Computed values

Within PBE0, S substituting for O in Sr2AlNbO6 [Fm-3m] (1 in 24) is found to have a theoretical width of the largest electronic gap close to EF of 4.750 eV and a theoretical HOMO-LUMO gap of 4.750 eV.